{"compound": "Si-I", "system": "germanium substitutional paired with a native silicon interstitial, charge -1, spin 1/2, about Cs symmetry, nucleus: Si with 4 Si at 2.36 to 2.37 Å, 2.94 Å from the atom with the most spin, mean of 2 alike", "method": "r²SCAN on HSE06 geometries", "remark": "probably depends on the cell's size; sensitive to the k-mesh", "N↑ − N↓ in the atom's Voronoi cell [electrons]": 0.030}